Q: What does rev-vdW-DF2//r²SCAN+rVV10 give for the etch step (*N)2(*NH)Si(NH2) + HF(g) + HF(g) → (*N)2SiF(NH2)···*NH2 + HF(g) (HF adding across the Si-N back bond (to *NH), with a second HF as the proton's relay) on amorphous Si3N4 functionalized with NH2 (4.3/nm²) and NH (4.3/nm²) (at the Si coordinated before reaction to four N (1.71, 1.71, 1.81, 1.85 Å), 1.16 nm² cell) (remark: r2SCAN+rVV10 missed its lab check on barriers; a higher saddle may lie on the way; a proton is already shared or passed in the adsorbed state; its edge-sharing tetrahedra may be unusually reactive; one patch of a glass that a learned potential made; one site of one small amorphous model; other bonds change too; the saddle covers only a later part of the step; the surface is metastable, as it has a lower form)?
A: The activation barrier (from the adsorbed state) is 1.13 eV.